Simulation summary

formula	symmetry	theory	direction-averaged ρλ [10⁻¹⁶ Ω m²]	basal-plane resistivity scaling figure of merit (ρ0λ) [10⁻¹⁶ Ω m²]	Poisson's ratio (Voigt–Reuss–Hill average)	vL (polycrystal) [km s⁻¹]	polycrystalline transverse sound velocity [km s⁻¹]	elastic Debye temperature θD [K]
CaPdAuZn	R3m	DFT-PBEsol	12.37	10.43	0.297	3.362	1.807	221.5